Computed values

| Crystal | Method | Remark | Result |
|---|---|---|---|
| α-GaGeTe(0001) deposited on trigonal BiPO4(0001) | r2SCAN+rVV10 with HSE06 band edges | - | valence band step from BiPO4 to GaGeTe 3.12 eV; conduction band step from BiPO4 to GaGeTe -1.17 eV |
| rhombohedral NaHoS2(0001) deposited on rock-salt NaH(100) | r2SCAN+rVV10 with HSE06 band edges | 4f levels left out | valence band step from NaH to NaHoS2 -0.287 eV; conduction band step from NaH to NaHoS2 -2.07 eV |
| cubic Ge(100) deposited on hexagonal BaAgP(10-10) | r2SCAN+rVV10 with HSE06 band edges | - | valence band step from BaAgP to Ge 0.114 eV; conduction band step from BaAgP to Ge 0.0503 eV |
| hexagonal InGaO3(10-12) deposited on cubic CaO(100) | r2SCAN+rVV10 with HSE06 band edges | - | valence band step from CaO to InGaO3 -1.00 eV; conduction band step from CaO to InGaO3 -3.01 eV |
| orthorhombic InI(001) deposited on cubic La2O3(110) | r2SCAN+rVV10 with HSE06 band edges | - | valence band step from La2O3 to InI 2.46 eV; conduction band step from La2O3 to InI -1.04 eV |
| rhombohedral LiRhO2(0001) deposited on tetragonal CuGaS2(101) | r2SCAN+rVV10 with HSE06 band edges | - | valence band step from CuGaS2 to LiRhO2 0.637 eV; conduction band step from CuGaS2 to LiRhO2 1.84 eV |
| orthorhombic LaGaO3(100) deposited on orthorhombic BaSiN2(010) | r2SCAN+rVV10 with HSE06 band edges | - | valence band step from BaSiN2 to LaGaO3 -4.05 eV; conduction band step from BaSiN2 to LaGaO3 -2.69 eV |
| Fm-3m SrO(100) on F-43m AlAs(110), fit 2 | r2SCAN+rVV10 with HSE06 band edges | - | valence band step from AlAs to SrO -1.42 eV; conduction band step from AlAs to SrO 1.38 eV |
| I-42d AgAlSe2(101) on F-43m ZnTe(110) | r2SCAN+rVV10 with HSE06 band edges | - | valence band step from ZnTe to AgAlSe2 -0.841 eV; conduction band step from ZnTe to AgAlSe2 -0.562 eV |
| rhombohedral SrNiF6(11-20) deposited on hexagonal MoSe2(0001) | r2SCAN+rVV10 with HSE06 band edges | - | valence band step from MoSe2 to SrNiF6 -3.13 eV; conduction band step from MoSe2 to SrNiF6 -0.698 eV |
| orthorhombic AlGaN2(100) [wurtzite (11-20)] deposited on rhombohedral ZnPtF6(01-12) | r2SCAN+rVV10 with HSE06 band edges | - | valence band step from ZnPtF6 to AlGaN2 1.05 eV; conduction band step from ZnPtF6 to AlGaN2 1.17 eV |
| half-Heusler YNiSb(100) deposited on tetragonal BaTiO3(100) | r2SCAN+rVV10 with HSE06 band edges | - | valence band step from BaTiO3 to YNiSb 3.28 eV; conduction band step from BaTiO3 to YNiSb 0.394 eV |
| I4/mmm Bi2O2Se(112) on Fm-3m LiF(100) | r2SCAN+rVV10 with HSE06 band edges | - | valence band step from LiF to Bi2O2Se 4.39 eV; conduction band step from LiF to Bi2O2Se -6.51 eV |
| orthorhombic RbO(011) deposited on rhombohedral SrZrN2(10-14), coincidence cell 2 | r2SCAN+rVV10 with HSE06 band edges | - | valence band step from SrZrN2 to RbO -1.00 eV; conduction band step from SrZrN2 to RbO 1.35 eV |
| cubic CdSe(111)A deposited on orthorhombic Ag2BaSnSe4(010) | r2SCAN+rVV10 with HSE06 band edges | - | valence band step from Ag2BaSnSe4 to CdSe -1.00 eV; conduction band step from Ag2BaSnSe4 to CdSe -0.482 eV |
| cubic AgCl(100) deposited on tetragonal Sr2TiO4(001) | r2SCAN+rVV10 with HSE06 band edges | - | valence band step from Sr2TiO4 to AgCl 0.944 eV; conduction band step from Sr2TiO4 to AgCl -0.231 eV |